First-principles data

Formula; Space group; experiment; Functional; Remark; Result
Ba3Nb8O11F2; I4/mmm; -; r2SCAN meta-GGA; -; "density 6.70 g/cm³; energy above competing phases 82 meV/atom; cohesive energy 6.47 eV/atom; states at Fermi level 0.23 per eV per atom"
Ta2O5; I4/mmm; Ta2O5 (phase not stated): shear modulus 58 GPa (effective C44 of textured sputtered film, surface acoustic waves), Young's modulus 133 GPa (film, dual ion beam sputtered); r2SCAN meta-GGA; -; "shear modulus 75 GPa; Young's modulus 199 GPa"
delafossite YCuO2; R-3m; -; an optimally tuned hybrid (PBE-based); -; "tuned share of exact exchange at short range 27.8 %; spread of the Wannier function that it's tuned on 1.20 Å²"
GeSi; Pnma; -; vdW-DF3-opt2; -; formation energy 0.03 eV/atom
Cs2SiSe3; C2/m; -; r2SCAN+rVV10; -; "shear modulus 7 GPa; Young's modulus 19 GPa"
TiNb2O7; P-1; -; r2SCAN meta-GGA; -; formation energy -3.01 eV/atom
BeIn2O4; Pnma; -; r2SCAN meta-GGA; -; "shear modulus 63.9 GPa; Young's modulus 170 GPa"
GdZn8In14AlSn8Sb32; P-4; -; r2SCAN+rVV10; -; "shear modulus 22 GPa; Young's modulus 57 GPa"
CoRh2Zn; Fm-3m; -; r2SCAN meta-GGA; -; "largest atomic moment 2.45 μB; magnetisation 0.86 T; lead of parallel spins over the best other order 199 meV per magnetic atom"
Pd2RhSbTe2 (019); Pnma; -; DFT (PBEsol); perhaps lowered by a distortion; surface energy 0.79 J/m2
Mg7GeSe2S6; Fm-3m; -; r2SCAN+rVV10; -; "density 3.32 g/cm³; energy above competing phases 71 meV/atom; cohesive energy 3.96 eV/atom"
MnSn3O8; Pmmm; -; r2SCAN+rVV10; -; formation energy -1.93 eV/atom